Calculated properties

At the r²SCAN-D4//ωB97X-D3(BJ) (ωB97X-V for some structures) level, the gas-phase reaction MoOF4 + cyclo[NHSiH2NHSiH2] → MoO(cyclo[NSiH2NHSiH2])F3 + HF (second reactant: a molecular model of a silazane ring of two Si; surface modeled: silicon nitride) (remark: not checked against measurements; the saddle lies below the separated products; a structure keeps a stray imaginary mode) shows an enthalpy of activation at 298 K (singlet pathway, from separated reactants) of 12.1 kJ/mol.
According to ωB97M-V//ωB97X-D3(BJ), the gas-phase ligand exchange MoOCl3 + SiH3N(CH3)2 → MoO(N(CH3)2)Cl2 + SiH3Cl (remark: not checked against measurements) has an enthalpic barrier at 298 K from infinitely separated reactants along the doublet reaction path of -31.1 kJ/mol.
According to ωB97M(2)//PBE0-D3(BJ), the gas-phase reaction SiH2Me2 + HF → SiH2MeF + CH4 (remark: not checked against measurements; the barrier from the reactants' complex may be much higher) has a ΔH^‡ at 298 K for one step, referenced to isolated reactants of 148.1 kJ/mol.
According to ωB97M(2)//PBE0-D3(BJ), the gas-phase reaction Te(tBu)2 + HF → Te(tBu)F + isobutane (remark: not checked against measurements; the barrier from the reactants' complex may be much higher) has a ΔH^‡ at 298 K for one step, referenced to isolated reactants of 206.3 kJ/mol.
According to CCSD(T)//PBE0-D3(BJ), the gas-phase reaction SbH2(NEt2) → SbH2(NHEt) + C2H4 (remark: not checked against measurements) has an enthalpy of activation at 298 K (one step) of 253.9 kJ/mol.
At the r²SCAN-D4//ωB97X-D3(BJ) level, the vapor-phase conversion of ZrCl4 and Zn(C2H5)2 into Zr(C2H5)Cl3 and Zn(C2H5)Cl by exchange of ligands (remark: not checked against measurements; the saddle lies below the separated products) shows an enthalpy of activation at 298 K (singlet pathway, from separated reactants) of -17.8 kJ/mol.
According to ωB97M-V//PBE0-D3(BJ), the gas-phase reaction Ba(Me-amd)2 + H2O → Ba(OH)(Me-amd) + HMe-amd (Me-amd: N,N'-dimethylacetamidinato) (remark: not checked against measurements; the saddle lies below the separated products; the reactants first form a complex; the barrier from the reactants' complex may be much higher) has a ΔH^‡ at 298 K for one step, referenced to isolated reactants of -71.6 kJ/mol, a Gibbs free energy of activation at 298 K and 1 bar (one step, relative to separated reactants) of -26 kJ/mol, a Gibbs free energy of activation at 500 K and 1 bar (one step, relative to separated reactants) of 6 kJ/mol and a Gibbs free energy of activation at 700 K and 1 bar (one step, relative to separated reactants) of 38 kJ/mol.
According to PBE0-D3(BJ), the gas-phase reaction Fe(iPr-amd)3 + H2O → Fe(OH)(iPr-amd)2 + HiPr-amd (iPr-amd: N,N'-diisopropylacetamidinato) (remark: not checked against measurements; a ground state's spin is unsure; the barrier from the reactants' complex may be much higher) has a ΔH^‡ at 298 K for one step, referenced to isolated reactants of 14.4 kJ/mol and a ΔS^‡ of the elementary step at 298 K and 1 bar, vs. separated reactants of -178 J/(mol K).
According to ωB97M(2)//PBE0-D3(BJ), the gas-phase reaction TiCp(NMe2)3 + NH3 → Ti(NH2)(NMe2)3 + CpH (remark: not checked against measurements; the barrier from the reactants' complex may be much higher) has a ΔH^‡ at 298 K for one step, referenced to isolated reactants of 139.0 kJ/mol.
According to PW6B95-D3(BJ)//ωB97X-D3(BJ), the gas-phase reaction Ru(C2H5)Cp(CO)2 + cyclo[OSiH2OSiH2OSiH2OSiH2] → Ru(OSiH2OSiH2OSiH2OSiH2CH2CH3)Cp(CO)2 (second reactant: a molecular model of a siloxane ring of four Si; surface modeled: silica) (remark: not checked against measurements; part of the path wasn't followed, so the barrier may be higher) has an enthalpy of activation at 298 K (singlet pathway, from separated reactants) of 222.7 kJ/mol.
According to ωB97M(2)//PBE0-D3(BJ), the gas-phase reaction Al(C2H5)I2 → AlHI2 + C2H4 (remark: the same calculation in ωB97M-V missed its lab check on main-group barriers) has an activation enthalpy at 298 K (one step) of 151.3 kJ/mol.
At the r²SCAN+rVV10//PBE0-D3(BJ) level, the gas-phase reaction CH3NC(CH3)NCH2 → CH3NCCH2 + CH2NH (remark: the same calculation in ωB97M-V missed its lab check on main-group barriers) shows an activation enthalpy at 298 K (one step) of 277.9 kJ/mol.
According to PBE0-D3(BJ), the gas-phase reaction Al(OEt)3 + H2O → Al(OH)(OEt)2 + EtOH (remark: not checked against measurements; the saddle lies below the separated products; the reactants first form a complex; the barrier from the reactants' complex may be much higher) has a ΔH^‡ at 298 K for one step, referenced to isolated reactants of -71.2 kJ/mol and a ΔS^‡ of the elementary step at 298 K and 1 bar, vs. separated reactants of -163 J/(mol K).
According to optB88-vdW//PBE0-D3(BJ), the gas-phase reaction AlH2(CH3) → AlH + CH4 (remark: the same calculation in ωB97M-V missed its lab check on main-group barriers) has an activation enthalpy at 298 K (one step) of 273.0 kJ/mol.
At the CCSD(T)//PBE0-D3(BJ) level, the gas-phase reaction AlH2Me → AlH + CH4 (remark: not checked against measurements) shows an enthalpy of activation at 298 K (one step) of 304.4 kJ/mol.
At the r²SCAN-D4//PBE0-D3(BJ) level, the gas-phase reaction W(NMe2)6 + NH3 → W(NH2)(NMe2)5 + HNMe2 (remark: not checked against measurements; the barrier from the reactants' complex may be much higher) shows a ΔH^‡ at 298 K for one step, referenced to isolated reactants of 238.7 kJ/mol.
According to ωB97M-V//ωB97X-D3(BJ), the vapor-phase conversion of BCl3 and SiH2I2 into BCl2I and SiH2ClI by exchange of ligands (remark: not checked against measurements) has an enthalpy of activation at 298 K (singlet pathway, from separated reactants) of 122.8 kJ/mol.
At the ωB97M(2)//PBE0-D3(BJ) level, the gas-phase reaction Al(CH3CH(CH2)CH3)2(MeCp) → AlH(CH3CH(CH2)CH3)(MeCp) + CH3C(CH2)CH3 (remark: the same calculation in ωB97M-V missed its lab check on main-group barriers) shows an activation enthalpy at 298 K (one step) of 140.8 kJ/mol.
At the ωB97M-V//PBE0-D3(BJ) level, the gas-phase reaction CoCp2 + HF → CoCpF + CpH (remark: not checked against measurements; unsure, as CCSD(T) disagrees; a ground state's spin is unsure; the products need a change of spin; the barrier from the reactants' complex may be much higher) shows a ΔH^‡ at 298 K for one step, referenced to isolated reactants of 85.1 kJ/mol, a Gibbs free energy of activation at 298 K and 1 bar (one step, relative to separated reactants) of 122 kJ/mol, a Gibbs free energy of activation at 500 K and 1 bar (one step, relative to separated reactants) of 149 kJ/mol and a Gibbs free energy of activation at 700 K and 1 bar (one step, relative to separated reactants) of 175 kJ/mol.
At the ωB97M(2)//PBE0-D3(BJ) level, the gas-phase reaction SbH2(OH) → SbH + H2O (remark: not checked against measurements; the products need a change of spin) shows an enthalpy of activation at 298 K (one step) of 204.7 kJ/mol.
According to ωB97M(2)//PBE0-D3(BJ), the gas-phase reaction SiH3(NsBu2) → SiH2 + HNsBu2 (remark: not checked against measurements) has an enthalpy of activation at 298 K (one step) of 274.8 kJ/mol.
According to r²SCAN-D4//PBE0-D3(BJ), the gas-phase reaction Mo(O)HBr2 → MoOBr + HBr (remark: not checked against measurements; the saddle lies below the separated products; the products need a change of spin) has an enthalpy of activation at 298 K (one step) of 243.1 kJ/mol.
According to ωB97M-V//ωB97X-D3(BJ), the addition channel of the gas-phase MoO2I2 + SiH4 reaction leading to MoO(SiH3)(OH)I2 (remark: not checked against measurements) has an enthalpy of activation at 298 K (singlet pathway, from separated reactants) of 172.6 kJ/mol.
At the PBE0-D3(BJ)//ωB97X-D3(BJ) level, the vapor-phase conversion of MoCl4 and SiH(CH3)3 into MoHCl3 and SiCl(CH3)3 by exchange of ligands (remark: not checked against measurements) shows an enthalpy of activation at 298 K (triplet pathway, from separated reactants) of 56.7 kJ/mol.